formula, space group, theory, Néel temperature [K], magnetic ordering temperature in the mean-field approximation [K], Weiss constant θ [K], bandwidth of the spin-wave dispersion [meV], fastest spin-wave speed [km s⁻¹], lowest magnon velocity [km s⁻¹]
Pb2OsO5(OH), Cm, r2SCAN meta-GGA, 109, 211, -164, 142, 97, 20
RbGdW2O8, C2/c, r2SCAN meta-GGA, 0.46, 0.87, -0.79, 0.071, 0.036, 0.02